Computed values

Task: estimate the r2SCAN+rVV10 result for the removal of one surface atom as SiCl3(g) on Si(111), with one H on each top Si atom, after adsorbing 2.6 HCl per nm² (1.15 nm² cell) (remark: not checked against measurements; a rebuilt layer, which a real surface needn't reach; an upper bound).
Answer: removal energy (at the easiest site found, with any ligands taken from the surface) 3.09 eV

Q: What does r2SCAN+rVV10 give for the removal of one surface atom as GeH2(g) on 2×1-reconstructed Si$_{0.5}$Ge$_{0.5}$(100) surface, one H on each dimer atom, after it has adsorbed 3.3 HCl per nm² (1.23 nm² surface cell) (remark: not checked against measurements; a rebuilt layer, which a real surface needn't reach; an upper bound; one random arrangement of the alloy)?
A: The removal energy (at the easiest site found, with any ligands taken from the surface) is 2.96 eV.

Task: estimate the RPBE//r2SCAN+rVV10 result for the removal of one surface atom as AlH3(g) on initially bare Al(110), after adsorbing 4.4 H per nm² (0.90 nm² cell) (remark: not checked against measurements; a rebuilt layer, which a real surface needn't reach; an upper bound).
Answer: removal energy (at the easiest site found, with any ligands taken from the surface) 1.10 eV

Task: estimate the r2SCAN+rVV10 result for the removal of one surface atom as HfF4(g) on hydroxylated monoclinic HfO$_2$($\bar{1}$11), with 2.3 terminal OH and 2.3 bridging OH per nm², after replacing 4.6 OH per nm² by F (1.31 nm² surface cell) (remark: not checked against measurements; an upper bound).
Answer: removal energy (at the easiest site found, with any ligands taken from the surface) 8.95 eV

Q: What does r2SCAN+rVV10 give for the removal of one surface atom as Cu(g) on Cu(110) slab, initially bare, with Cl surface coverage of 2.8 atoms per square nanometre (0.72 nm² surface cell) (remark: not checked against measurements; an upper bound)?
A: The removal energy (at the easiest site found, with any ligands taken from the surface) is 4.51 eV.

Q: What does r2SCAN+rVV10 give for the removal of one surface atom as H2O(g) on hydroxylated α-Al$_2$O$_3$(0001) with 15.3 × 10¹⁴ bridging OH cm⁻² and 4.4 × 10¹⁴ adsorbed HF cm⁻² (1.37 nm² surface cell) (remark: not checked against measurements; a rebuilt layer, which a real surface needn't reach; an upper bound)?
A: The removal energy (at the easiest site found, with any ligands taken from the surface) is 0.73 eV.

Q: What does r2SCAN+rVV10 give for the removal of one surface atom as H2O(g) on α-quartz SiO$_2$(0001) slab with 4.9 HBr adsorbed per nm² of its initially bare, Si–O–Si-bridged face (1.44 nm² surface cell) (remark: not checked against measurements; a rebuilt layer, which a real surface needn't reach; an upper bound)?
A: The removal energy (at the easiest site found, with any ligands taken from the surface) is 1.05 eV.